potassium pyrovanadate [C2/m, #12] by r2SCAN shifted to the HSE06 gap -> refractive index at 589 nm at 39° to the c axis 1.72, nb(589 nm) 1.82, refractive index n at 27° from [100] (λ = 589 nm) 1.83
Tl₂U₃TiO₁₂ [R-3m, #166] by r2SCAN shifted to the HSE06 gap+SOC -> real part of the refractive index at 589 nm with the electric field perpendicular to c 2.17, refractive index at 589 nm for light polarized along c 2.20
UHI₂ [R3m, #160] by r2SCAN+rVV10 shifted to the HSE06 gap -> real part of the refractive index at 589 nm with the electric field perpendicular to c 2.72, refractive index at 589 nm for light polarized along c 2.46
K3NpO2F5 [I41/amd] by r2SCAN shifted to the HSE06 gap -> real part of the refractive index at 589 nm with the electric field perpendicular to c 1.57, refractive index at 589 nm for light polarized along c 1.50
RbAsIF₃ [P-1, #2] by r2SCAN shifted to the HSE06 gap -> refractive index at 589 nm at 4° to the c axis 1.72, index of refraction at 589 nm along a principal axis tilted 40° from b 1.89, refractive index n at 25° from [100] (λ = 589 nm) 1.92
Pb3Bi2S6 [C2/m] by r2SCAN shifted to the HSE06 gap+SOC -> index of refraction at 589 nm almost perpendicular to the ab-plane 4.21, nb(589 nm) 4.65, refractive index n at 5° from [100] (λ = 589 nm) 4.62
AgMgBr₄ [P-1, #2] by r2SCAN+rVV10 shifted to the HSE06 gap -> refractive index n at 52° from [100] (λ = 589 nm) 1.74, refractive index n at 38° from [100] (λ = 589 nm) 2.18, refractive index at 589 nm at 28° to the c axis 2.96
C₂₀H₁₅N₃O₂ [P-1, #2] by r2SCAN+rVV10 shifted to the HSE06 gap -> refractive index at 589 nm at 45° to the c axis 1.75, index of refraction at 589 nm along a principal axis tilted 40° from b 1.86, refractive index n at 22° from [100] (λ = 589 nm) 2.17
C10H6BrNO2 [P-1] by r2SCAN+rVV10 shifted to the HSE06 gap -> refractive index n at 20° from [100] (λ = 589 nm) 1.57, index of refraction at 589 nm along a principal axis tilted 46° from b 2.02, index of refraction at 589 nm along a principal axis tilted 49° from b 3.14
CaAcAlS₄ [P2₁/m, #11] by r2SCAN shifted to the HSE06 gap -> nb(589 nm) 2.30, refractive index n at 4° from [100] (λ = 589 nm) 2.33, index of refraction at 589 nm almost perpendicular to the ab-plane 2.39
W₆PCl₁₇ [C2, #5] by r2SCAN+U+rVV10 shifted to the HSE06 gap -> refractive index at 589 nm for light polarized along c 2.31, nb(589 nm) 2.66, index of refraction for 589 nm light polarized perpendicular to the bc-plane 2.94
K₄La₃ScS₈ [R-3m, #166] by r2SCAN+rVV10 shifted to the HSE06 gap -> real part of the refractive index at 589 nm with the electric field perpendicular to c 2.35, refractive index at 589 nm for light polarized along c 2.18